Calculated properties

formula & space group & functional & G-modulus [GPa] & elastic modulus [GPa] \\
\hline
Y2Ge2O7 & P21/m & r²SCAN & 53 & 135 \\
Fe5Al6 & Immm & r²SCAN+rVV10 & 81 & 201 \\
SrLa8Co4 & I4/m, #87 & r²SCAN & 8 & 21 \\
Ni3InGa2 & P6/mmm & GGA-PBEsol & 72 & 183 \\